First-principles data

compound, system, theory, remark, harmonic wavenumber [cm-1]
Q³ α-cristobalite SiO2(101) surface (4.9 SiOH nm⁻²), "gain peak (mostly the umbrella of CH3 bonded to C) in the infrared difference spectrum (after less before, reacting groups only, field normal to the surface, 20 cm-1 line width) of the step O-MoCl4* + BEt3 → O-MoEtCl3* + BEt2Cl (earlier: MoCl5 binds at O-H and loses Cl as HCl), 1.6 nm² cell", r2SCAN+rVV10, such values missed their lab check in r2SCAN+rVV10; the product may have lower forms, 1368